Simulation summary

Crystal	Symmetry	System	Method	Remark	Result
MgCl2(s)	R-3m	etch reaction MgCl2(s) + CF3COOH(g) → MgCl(CF3COO)(g) + HCl(g)	ωB97M-V//r²SCAN+rVV10	only r2SCAN+rVV10 has a lab check's verdict	ΔE_overall per atom removed 2.49 eV
a-HfO2 slab with 6.7 surface OH per nm²	-	reaction O-H* + benzaldehyde → O-(benzaldehyde·H)*, surface cell area 1.19 nm²	HSE06-D3(BJ)//r²SCAN+rVV10	not checked against measurements; one patch of a glass that a learned potential made	ΔE, separated reactants → adsorbed products -0.84 eV
aqueous cleavage of the Si-N bond of Si(NH2)3-NH2 (a cluster model of silicon nitride) by water (helped by NH4⁺)	-	extra explicit waters: 3, etchant: 1 M, mechanism: associative	B3LYP-D4/C-PCM	this method missed its lab check; ωB97M-V's Si-N barriers are far below those from measured etch rates	ΔG at 25 °C from the lower to the upper of the two points defining the ωB97M-V barrier 45.4 kJ/mol
GaN (gallium nitride)	-	O atom occupying a N lattice site neighboring a Zn atom occupying a Ga lattice site, charge 0, atom: O with 3 Ga at 1.96 to 1.98 Å and 1 Zn at 2.19 Å, part of the defect	r2SCAN meta-GGA	-	ground-state q_Bader(O) -1.32 e